DFT results

r2SCAN on HSE06 geometries predicts that a defect pair of F substituting for O and F substituting for O in ordered Hf0.5Zr0.5O2 (Pc, monoclinic) (polar orthorhombic phase, Hf and Zr in alternate (001) planes, charge +1, spin 1/2, on the O site with 1 Hf and 2 Zr at a mean 2.11 Å and the O site with 2 Hf and 1 Zr at a mean 2.11 Å, about C1 symmetry, nucleus: Zr with 7 O at 2.06 to 2.26 Å, 3.42 Å from the atom with the most spin) (remark: hardly checked against measurements for such a metal; this charge is never the stable one; much of the isotropic part may be the PAW potential's error; the isotropic part is numerically unsure by about 3 MHz; the orbital term is left out, and may be large; the isotropic part lacks core polarization; in a test radical the isotropic part was over 25% off the all-electron value) has an isotropic ⁹¹Zr HFCC of -12.7 MHz.

PBEsol on HSE06 geometries predicts that Ga on Zr's site next to N on O's site in monoclinic ZrO2 (P21/c) (charge +3, spin 1/2, on the O site with 3 Zr at a mean 2.09 Å, about C1 symmetry, nucleus: Zr with 6 O at 2.00 to 2.29 Å and 1 N at 2.79 Å, 2.79 Å from the atom with the most spin) (remark: the isotropic part is numerically unsure by about 3 MHz; the isotropic part lacks core polarization) has an isotropic ⁹¹Zr HFCC of 4.74 MHz.